| Formula | Symmetry | Method | Result |
|---|---|---|---|
| Zr3PtPdNiGa3 | P-62m | r2SCAN | density of states within about 0.4 eV of the Fermi energy 0.365 states/eV per atom |
| LaB2C | R-3m | PBEsol | enthalpy of formation -0.5 eV per atom |